Calculated properties

[DLPNO-CCSD(T)/CBS//B3LYP-D4 plus ωB97M-V/SMD solvation] F⁻-induced cleavage of the Ge–O bond in a Ge(OH)₃-OSiH₃ cluster representing the oxide of SiGe in water, no further explicit waters, etchant at 1 mol/L, associative path (remark: this method missed its lab check; with so few waters the separated reactants lie too high, so the etchant seems too reactive): free energy of the pre-reaction complex with respect to the isolated reactants at 25 °C = -39.2 kJ/mol, relative Gibbs energy of TS1 (Ge-F formation, 25 °C, separated reactants taken as zero) = -28.8 kJ/mol, relative Gibbs energy of the intermediate adduct (25 °C, separated reactants taken as zero) = -69.8 kJ/mol, free energy of the second transition state (Ge–O bond breaking) relative to the isolated reactants at 25 °C = -6.4 kJ/mol, G_rel of the product complex (25 °C, reference: infinitely separated reactants) = -27.6 kJ/mol
[PBEsol] the Σ13 (431)[-111] symmetric tilt grain boundary in bcc Mo, pulled along its normal at 0 K with the lateral lattice held, 40-site bicrystal 2.7 Å across at its narrowest with boundaries 13 Å apart, 450 eV cutoff, strain counted from the clean bicrystal's length, tension positive (remark: not fully relaxed): normal stress at 15% strain = 17.9 GPa
[r²SCAN] NbN (niobium nitride) (P6̄m2), lithium substituting for niobium, rich limits set by the pure elements or spontaneous vacancies, ignoring other compounds (remark: not checked against measurements): heat of solution of bulk lithium at the Nb-rich limit = 2.30 eV, heat of solution of bulk lithium at the N-rich limit = -0.35 eV
[rev-vdW-DF2] the reaction CH3OH* → CH3* + OH* on Rh(211) precovered with 1.7 hfac per nm², 1.78 nm² cell, hfac: hexafluoroacetylacetonate (remark: this method missed its lab check on clean surfaces' barriers; the layer has a lower arrangement that the search missed; the search may have missed a lower arrangement of the layer; any barrier to entering the layer is left out): apparent activation energy relative to the gas-phase reactant = 0.26 eV
[rev-vdW-DF2 on r²SCAN+rVV10 geometries] amorphous La2Si2O7, reaction Si-O + NH3 → Si-NH2 + H-O of one molecule with one Si-O bond, at one 1.62 Å bond picked for a low transition state, with the attacked Si bonded to 4 O, and the leaving O to 1 Si and 2 La at angles of 85° and 125° to the bond (remark: barely checked against measurements; a learned potential made the glass; other bonds change too; probably about 0.2 eV too low, to judge by coupled cluster on molecules; the search is unsure in glasses with a metal; the highest of 3 saddles; includes the molecule's move from another atom, where it may react more easily; a higher saddle may lie on the way): E_act with respect to the molecule's most favorable state next to the bond = 1.52 eV
[HSE06 on r²SCAN geometries] amorphous multicomponent oxide with In, Ga and Zn cations in a mole ratio of 3:2:1, O atom (bonded to 3 In and 1 Ga; 3.82 Å from the defect) at an O vacancy holding two H (charge 0; as two H on metals; the missing O was bonded to 1 In and 2 Ga; nearest metals Ga at 2.1 Å, In at 2.1 Å, Ga at 2.4 Å, Ga at 3.2 Å and In at 3.7 Å) (remark: such values missed their lab check; a learned potential made the glass): ¹⁷O C_Q = 2.47 MHz
[HSE06 on r²SCAN geometries] amorphous oxide of In and Zn in the atomic ratio 5:1, O atom (bonded to 3 In and 1 Zn; 3.45 Å from the defect) at an O vacancy (charge 0; the missing O was bonded to 2 In and 1 Zn; nearest metals Zn at 1.7 Å, In at 2.1 Å, In at 2.5 Å, Zn at 2.7 Å and In at 3.0 Å) (remark: such values missed their lab check; a learned potential made the glass; it may ionize in a larger cell): ¹⁷O C_Q = 5.81 MHz
[r²SCAN+rVV10] bare Ir(111), band of the wag of CH2 bonded to C and Ir (mixed with the rock of CH3 bonded to C; one mode per cell) at the reacting site before the step ZnEt* → Zn* + Et* (earlier: ZnEt2 dissociates at its bond to Et), 1.0 nm² cell (remark: noisy force constants): assigned motion's contribution to the vibrational band = 61 %